DFT results

C2H5 on Ru(0001) with 4.9 preadsorbed I atoms per nm², slab cell with a surface area of 1.02 nm²
functional: rev-vdW-DF2
shortest adsorbate-to-substrate C–Ru bond distance: 2.19 Å
longest C-H bond length in the adsorbate: 1.11 Å
d(C–C) in the adsorbate: 1.52 Å